Simulation summary

an isolated pair of neutral B and Cs atoms, lowest electronic state found, relative to the separate atoms | scalar-relativistic CCSD(T) (remark: not checked against measurements) | interaction energy (0.6 Å apart): 366.3 eV | interaction energy (0.7 Å apart): 226.4 eV | interaction energy (0.8 Å apart): 148.3 eV | interaction energy (0.9 Å apart): 100.4 eV | interaction energy (1 Å apart): 68.45 eV | interaction energy (1.1 Å apart): 46.21 eV
Cl-covered Mo(110) (5.4 Cl atoms per nm² on the terrace), etch step *MoO2 + *Cl → MoO2Cl(g) (the Mo is an adatom, and takes Cl from the terrace), 1.12 nm² surface cell | RPBE//r2SCAN+rVV10 (remark: not checked against measurements; a lower path may exist; the product is barely a minimum) | reverse barrier (from the adsorbed products): 0.07 eV
Ga2O3 in the amorphous phase, O atom (bonded to 3 Ga; 3.95 Å from the defect) at interstitial H (charge -1; as H on metal; nearest metals Ga at 1.5 Å, Ga at 1.9 Å, Ga at 2.9 Å, Ga at 3.2 Å and Ga at 3.3 Å) | LAK on r2SCAN geometries (remark: such values missed their lab check; a learned potential made the glass; usually not the lowest form at this charge) | quadrupole coupling C_Q of ¹⁷O: 5.60 MHz
Ta (#229), Ga replacing Ta at the coherent twin interface with (112) twin plane, after in-plane rigid-body translation from the ideal configuration | r²SCAN | Bader charge of Ga (on the site nearest the fault plane): -0.74 e | distance from Ga to its nearest atom (on the site nearest the fault plane): 2.827 Å | Bader charge of Ga (far from the fault): -0.76 e | distance from Ga to its nearest atom (far from the fault): 2.87 Å | relaxation volume (far from the fault): -2.8 Å³
amorphous InGaZnO4 generated with a cooling rate of 270 K/ps, O atom (bonded to 2 In and 2 Zn; 3.25 Å from the defect) at an O vacancy holding two H (charge +2; as one H on metal and a hydroxyl; the missing O was bonded to 2 In and 2 Zn; nearest metals Zn at 1.7 Å, Zn at 1.9 Å, In at 2.9 Å, In at 3.4 Å and Ga at 3.5 Å) | LAK on r2SCAN geometries (remark: such values missed their lab check; a learned potential made the glass; includes a lasting rearrangement of the glass) | quadrupole coupling C_Q of ¹⁷O: -0.83 MHz
reaction Ti(N(CH3)2)4(g) + 2 SiH2Cl2(g) → TiSi2(s) + 4 CH3NCH2(g) + 2 H2(g) + 4 HCl(g) | CCSD(T) with measured sublimation enthalpies and rev-vdW-DF2's formation energy of the solid | reaction enthalpy at 298 K: 6.85 eV
methylated a-SiO2 (SiOCH model) with 2.8 Si-CH3 and 1.4 OH per nm², reaction O-H* + PCl3 → O-PCl2* + HCl, 1.45 nm² supercell | rev-vdW-DF2//r2SCAN+rVV10 (remark: not checked against measurements; one patch of a glass that a learned potential made; the slab may have a lower form) | reaction energy (from the separated reactants to the adsorbed products): -0.48 eV | reaction energy (from the separated reactants to the separated products): -0.21 eV | desorption energy of the gaseous product: 0.27 eV
unsupported (001) nanosheet comprising 6 cationic layers of orthorhombic Pca21-HfO2, polar axis [001], 2 H2O added to each side of the 26 Å² surface cell, positive and negative refer to the as-cut polarization | LDA on r2SCAN+rVV10 geometries (remark: not checked against measurements; the film left that phase as it relaxed, and what it became depends on the search; sensitive to the arrangement of H) | vacuum level at the polarization's positive face minus that at its negative face: 0.01 eV
dissociative (e,2e) reaction of gas-phase AsF2Cl leading to neutral AsF2 and the Cl⁺ ion | ωB97M-V//ωB97X-D3(BJ) (remark: not checked against measurements) | thermochemical threshold energy at 0 K: 16.46 eV
C (Fd-3m), Cl on C's site, charge +2, spin 1/2, about C3v symmetry, nucleus: Cl with 4 C at 1.73 to 2.05 Å, part of the defect, 2.05 Å from the atom with the most spin | HSE | quadrupole coupling eQVzz/h of ³⁵Cl: 58.0 MHz | field-gradient asymmetry η: 0.00 | net spin on the atom (in its Voronoi cell): 0.184 electrons | net s spin on the atom (in its PAW sphere): 0.010 electrons | net p spin on the atom (in its PAW sphere): 0.099 electrons | net d spin on the atom (in its PAW sphere): 0.061 electrons
β-Si3N4 (P63/m), P on Si's site, charge +1, no free-carrier scattering, 1e20 defects/cm³ | HSE06 (partly with r2SCAN force constants) + T-matrix and Boltzmann transport (remark: the same calculation in r2SCAN missed its lab check on dopants that give free carriers; this method makes the pure crystal's conductivity far too high) | mean phonon-defect scattering rate from the mass change alone (2 THz): 0.0014 ns⁻¹ | mean phonon-defect scattering rate from the mass change alone (3 THz): 0.0095 ns⁻¹ | mean phonon-defect scattering rate from the mass change alone (4 THz): 0.024 ns⁻¹ | mean phonon-defect scattering rate from the mass change alone (6 THz): 0.18 ns⁻¹ | mean phonon-defect scattering rate from the mass change alone (8 THz): 0.63 ns⁻¹ | mean phonon-defect scattering rate from the mass change alone (12 THz): 0.77 ns⁻¹
substitutional Ta at the Rh site 4.3 Å below the Al/Rh-terminated RhAl(110) surface | r2SCAN+rVV10 on rescaled rev-vdW-DF2 geometries (remark: the same calculation in rev-vdW-DF2 missed its lab check on pure metals) | substitution energy (Ta taken from solid Ta, Rh returned to solid Rh): 3.82 eV
monoclinic ZrO2(-111), hydroxylated (4.5 bridging OH per nm²), reaction O-H* + Hf(NMe2)4 → O-Hf(NMe2)3* + HNMe2 (Hf(NMe2)4 = tetrakis(dimethylamido)hafnium) at a full inhibitor layer of butylphosphonic acid (bound by BuPO3H2 + OH* → PC4H10O3* + H2O; 4.5 per nm²), 1.33 nm² supercell, gas pressure 10 Pa | transition-state theory on rev-vdW-DF2//r2SCAN+rVV10 (remark: not checked against measurements; from a constrained structure, not a true saddle; the reference layer relaxed to a lower form; with estimated vibrations) | log10 of the rate constant of the reaction from the adsorbed state in s⁻¹ (250 °C): -102.6
bixbyite In2O3 (#206), interstitial Ti | DD-RSH-CAM (remark: a lower state may be missing; less sure for a partly filled d or f shell; the host's gap may be too wide; this method missed its lab check) | transition level above valence band (+4/+3): 2.72 eV | transition level below conduction band (+4/+3): 0.96 eV
the gas-phase reaction ZnH(OtBu) → Zn + tBuOH | ωB97M(2)//PBE0-D3(BJ) (remark: not checked against measurements) | reaction enthalpy at 298 K: 33.5 kJ/mol
polar orthorhombic Hf0.5Zr0.5O2 (space group 29) with cation-site Ga at 6.25% and compensating O vacancies on 1.56% of the O sublattice, in-plane cell vectors of the polar phase's (001) plane scaled by -2% biaxial strain, own orientation of lowest energy, one special quasi-random Hf15Zr15Ga2O63 cell | r²SCAN (remark: not checked against measurements) | energy relative to the polar Pca21 film: -18.4 meV per formula unit
diamond-cubic Ge, substitutional Ti, spin-polarized, total moment 1 μB at charge state -1 and 2 μB at charge state -2, not the lowest-energy structure but a metastable one at charge state -1 | r²SCAN (remark: it has rearranged away from the named sites; a lower state was found; one charge would lose its carrier to a band; this level is far from its measurements; this method missed its lab check) | transition level above valence band (-1/-2): 0.67 eV | transition level below conduction band (-1/-2): -0.23 eV; vs observed: Ge (Fd-3m): defect level below the conduction band 0.228 eV (for Ti, double acceptor -/2-, substitutional, apparent activation energy, DLTS), defect level below the conduction band 0.201 eV (for Ti, double acceptor, -/2-, substitutional, enthalpy corrected for capture barrier, DLTS)
gas-phase abstraction Mo(N(CH3)2)4 + H → Mo(CH3NCH2)(N(CH3)2)3 + H2 | PW6B95-D3(BJ)//ωB97X-D3(BJ) (remark: the same calculation in ωB97M-V missed its lab check on transition metals' reaction enthalpies) | reaction enthalpy at 298 K: -143.4 kJ/mol
amorphous In-Ga-Zn oxide (In:Ga:Zn = 1:1:4), H atom (neighbours Zn at 1.68 Å (which has 3 O), In at 1.83 Å (4 O); nearest O at 2.25 and 2.56 Å) at interstitial H (charge -1; as H on metal; nearest metals Zn at 1.7 Å, In at 1.8 Å, Zn at 2.6 Å, Ga at 3.2 Å and Zn at 3.2 Å) | HSE06 on r2SCAN geometries (remark: such values missed their lab check, which had only other elements; a learned potential made the glass; usually not the lowest form at this charge) | quadrupole coupling C_Q of ²H: -0.044 MHz | field-gradient asymmetry η: 0.82
tetragonal (P42/nmc) ZrO2 with Al on 6.25% of the cation sites and compensating vacancies on 1.56% of the O sites, clamped to the polar phase's (001) plane at +1% biaxial strain, in its own lowest orientation, one quasi-random Zr30Al2O63 cell | r2SCAN+rVV10 (remark: the tetragonal cell is distorted, and is tetragonal only on average) | effective coordination number of Al: 4.0 | mean bond length of Al: 1.808 Å | effective coordination number of Zr: 6.2 | mean bond length of Zr: 2.135 Å | effective coordination number of O: 3.0 | mean bond length of O: 2.111 Å
gas-phase dissociative electron attachment e⁻ + MoMeCl → MoMe⁻ + Cl | ωB97M-V//ωB97X-D3(BJ) (remark: not checked against measurements) | thermochemical threshold energy at 0 K: 3.52 eV
the reaction TiNI* + H* → TiN* + HI* on N/Ti-terminated TiN(100) | harmonic transition-state theory on optB88-vdW//rev-vdW-DF2 (remark: the same calculation in rev-vdW-DF2 missed its lab check on barriers; no saddle, and the path may rise further) | log10 of the forward rate constant in s⁻¹ (200 °C, per site at unit coverages): -11.0 | log10 of the forward rate constant in s⁻¹ (300 °C, per site at unit coverages): -6.6 | log10 of the forward rate constant in s⁻¹ (400 °C, per site at unit coverages): -3.5 | log10 of the backward rate constant in s⁻¹ (300 °C, per site at unit coverages): 13.1
gaseous BBr3(py), name: tribromo(pyridine)boron | ωB97X-D3(BJ) | zero-point energy: 2.707 eV
two-atom system of uncharged Cl and Sb in free space, lowest-lying state found, measured from the free-atom dissociation limit | scalar-relativistic r2SCAN (remark: not checked against measurements) | interaction energy (1.2 Å apart): 66.59 eV | interaction energy (1.3 Å apart): 44.17 eV | interaction energy (1.4 Å apart): 28.39 eV | interaction energy (1.5 Å apart): 17.43 eV | interaction energy (1.6 Å apart): 9.945 eV | interaction energy (1.8 Å apart): 1.589 eV